First-principles data

| Compound | Space group | Functional | Result |
|---|---|---|---|
| tetragonal PbTl2SiTe4 | I-42m | r²SCAN+rVV10 | net moment 0.0 μB/atom |
| rhombohedral Bi2BaNa4 | R3m | r²SCAN+rVV10 | computed band gap 0.5 eV |